Q: What does rev-vdW-DF2 give for adsorbed CH₃CCH on Si-terminated CoSi₂(111)?
A: The adsorption-induced change in zero-point energy is 0.08 eV, the net QTAIM charge on the adsorbate is -1.40 e, the adsorption-induced work function change at a coverage of one adsorbate per 1.12 nm² is -0.42 eV and the highest-frequency harmonic mode of the adsorbate is 2989 cm-1.